Calculated properties

[harmonic transition-state theory on optB88-vdW//rev-vdW-DF2] reaction Ti(CH3CH(CH3)O)4* → Ti(CH3CH(CH3)O)3(CH3C(CH3)O)* + H* on Si-terminated C54-TiSi2(111) (remark: the same calculation in rev-vdW-DF2 missed its lab check on barriers; DFT didn't follow the whole path): log10 of the forward rate constant in s⁻¹ (200 °C) = 1.0, log10 of the forward rate constant in s⁻¹ (300 °C) = 3.0, log10 of the forward rate constant in s⁻¹ (400 °C) = 4.4
[ωB97X-D3(BJ)] first-order saddle point on the gas-phase ligand-exchange pathway from MoI4 + BCl3 to MoClI3 + BCl2I, step 1 of 2 along the triplet reaction coordinate: magnitude of the imaginary frequency = 92 cm-1, total Hirshfeld charge on the first reactant's atoms = 0.07 e, net spin population on the first reactant's atoms = 1.95
[RPBE on r²SCAN geometries] niobium(III) nitride (NbN) (P-6m2, No. 187), solute Be atoms, rich limits from the elemental reference phases or the onset of spontaneous vacancy formation, neglecting secondary compound phases (remark: the same calculation in r2SCAN missed its lab check): equilibrium activation energy of diffusion by Nb vacancies, from its most stable site (Nb-rich) = 5.42 eV, equilibrium activation energy of diffusion by N vacancies, from its most stable site (Nb-rich) = 5.41 eV, equilibrium activation energy of diffusion by Nb vacancies, from its most stable site (N-rich) = 2.48 eV, equilibrium activation energy of diffusion by N vacancies, from its most stable site (N-rich) = 10.11 eV
[r²SCAN+rVV10] Ta(NMe2)5 adsorbed on GaN(0001), with OH on three in four of the top Ga atoms and H2O on the rest, coverage 0.95 × 10¹⁴ cm⁻², molecular state (remark: the slab has an unscreened polarization field; the surface is metastable, as it has a lower form): net Bader charge on the adsorbate = 0.02 e, vacuum level shift on adsorption = -0.36 eV
[PBEsol] iron monoaluminide (FeAl) (Pm-3m, No. 221), (110)[001] shear loading, all other σij = 0: true shear stress (at 1.4% shear strain) = 2.22 GPa, true shear stress (at 3.5% shear strain) = 5.49 GPa, true shear stress (at 7% shear strain) = 10.6 GPa, true shear stress (at 10.5% shear strain) = 15.1 GPa, true shear stress (at 14% shear strain) = 18.6 GPa
[r²SCAN with half a core hole] amorphous ternary oxide containing indium and zinc in a mole ratio of 2 to 1, O atom (neighbours Zn at 1.83 Å (which has 3 O), Zn at 1.97 Å (5 O), In at 2.04 Å (4 O); 2.59 Å from the defect) at an O vacancy (charge +2; the missing O was bonded to 1 In and 3 Zn; nearest metals Zn at 1.9 Å, Zn at 2.3 Å, Zn at 2.4 Å, In at 2.5 Å and In at 3.3 Å), broadening of 1 eV, energy axis shifted so the ZnO peak matches experiment (remark: not checked against measurements; a learned potential made the glass): peak cross-section of the O K-edge absorption (1st of 4 peaks) = 0.83 Mb, peak cross-section of the O K-edge absorption (2nd of 4 peaks) = 1.11 Mb, peak cross-section of the O K-edge absorption (3rd of 4 peaks) = 0.66 Mb, peak cross-section of the O K-edge absorption (4th of 4 peaks) = 0.43 Mb
[PBEsol ΔSCF on r²SCAN+rVV10 geometries] monoclinic HfO2(-111) hydroxylated to 2.3 bridged and 2.3 terminal OH groups/nm², W atom (in Cl4W; bonded to 4 Cl, and to 2 O of the surface) of the adsorbed product of the step O-H* + WCl5 → O-WCl4* + HCl, adsorption density 0.76 nm⁻² (remark: not checked against measurements; the product may have lower forms; about the mean of a spin-split line; less sure for a transition metal in a compound): core-level W 4f7/2 binding-energy shift (relative to W bonded to 6 F in gaseous WF6) = -6.00 eV
[r²SCAN+rVV10] vacancy-compensated Y-doped Pca2₁ Hf0.5Zr0.5O2, Y on 12.5% of cation sites and vacancies on 3.12% of O sites, -2% biaxially strained (111) film, disorder represented by a single Hf14Zr14Y4O62 SQS, concerted polarization flip along the tetragonal pathway (remark: not checked against measurements; the tetragonal structure is distorted; the reversed state isn't stable): barrier to reach the tetragonal phase = 27.9 meV per formula unit
[RPBE] a single P adatom on bare NiSi(010), in the setting Pnma, whose b is the shortest axis (remark: the same calculation in r2SCAN+rVV10 missed its lab check on barriers; probably depends on the cell's size; the thin slab distorts; the surface is metastable, as it has a lower form): hopping diffusion barrier in the easiest direction = 0.730 eV, hopping diffusion barrier in the second easiest direction = 1.070 eV
[PBEsol on HSE06 geometries] zirconium(IV) silicate (ZrSiO4) (I4_1/amd, No. 141), H interstitial paired with La incorporated on the Zr sublattice, charge +1, spin 1/2, about C1 symmetry, nucleus: Si with 4 O at 1.60 to 1.68 Å, 1.68 Å from the atom with the most spin (remark: this charge is never the stable one; the isotropic part lacks core polarization): isotropic ²⁹Si hyperfine coupling a = 12.7 MHz, axial ²⁹Si hyperfine coupling b (A∥ = a + 2b) = -0.45 MHz
[HSE06 at r²SCAN's lattice] diamond (carbon), B at a substitutional site paired with Al at a substitutional site, q = +1, near-C_3v geometry: mean distance from B to 3 C neighbours (for the defect's B) = 1.523 Å
[PBE0-D3(BJ) on r²SCAN+rVV10 geometries] hydrogenated amorphous silicon carbonitride (a-SiCN:H, 21 at.% H, Si46N32C26H28 cell), reaction Si-H + H2 → Si-H + H2 of one molecule with one Si-H bond, for one typical Si–H bond of length 1.46 Å, with Si bound to 1 H and 3 N and the departing H bound to 1 Si (remark: not checked against measurements; the glass is a bond-switching model; this glass's gap and easiest reactions may be those of defects): energy of the molecule beside the bond before it reacts (relative to the free gas and the empty glass) = 0.03 eV
[r2SCAN] germanium interstitial in amorphous Ti37Al27C36, geometry-optimized from the largest cavities, site average (remark: this method missed its lab check; a learned potential made the glass; other atoms move most in some hops; an estimate, as the glass settled further at some sites; single hops understate the barrier to diffusion): solution energy at the easiest hop's saddle (against bulk Ge) = 1.55 eV
[optB88-vdW//rev-vdW-DF2] atomic H adsorbed on Si-terminated Mo3Si(110) precovered with 14.8 H per nm², 1.35 nm² cell (remark: the same calculation in rev-vdW-DF2 missed its lab check on clean surfaces): formation energy (against H2(g)) = -0.19 eV, change in adsorption energy from the clean surface (positive if weaker) = -0.16 eV
[r²SCAN+rVV10] bare Cu(111), Ta atom (in C8H24N4Ta; bonded to 4 N, and to Cu of the surface) of the adsorbed product of the step Ta(NMe2)5 → Ta(NMe2)4* + NMe2*, coverage 1.14 per nm² (remark: the product may have lower forms): shortest bond length Ta-N = 1.95 Å, longest bond length Ta-N = 2.01 Å, bond length Ta-Cu (to the surface) = 3.39 Å, height above the adsorbate-free surface's top heavy atom = 3.5 Å
[rev-vdW-DF2] SiH3CH3 on IrSi(011) (axes b < a < c), Si termination, precovered with 5.1 F per nm², simulation cell of 1.57 nm² in the surface plane (remark: it may split as it lands): shortest bond from adsorbate H to surface Ir = 1.85 Å, C-H bond length within the adsorbate = 1.10 Å, C-Si bond length within the adsorbate = 1.86 Å, longest Si-H bond length within the adsorbate = 1.59 Å